{"formula": "ordered In₀.₄Al₀.₆P", "sg": "R3m", "xc": "r²SCAN", "conduction-band effective mass [m_e]": 0.35}
{"formula": "Ca2SiTe4", "sg": "I-42m", "xc": "GAM", "conduction-band effective mass [m_e]": 0.73}
{"formula": "LuAgSe2", "sg": "P2/m", "xc": "TASK", "conduction-band effective mass [m_e]": 0.27}
{"formula": "InAl₃P₂Sb₂", "sg": "Cmm2", "xc": "r²SCAN", "conduction-band effective mass [m_e]": 0.22}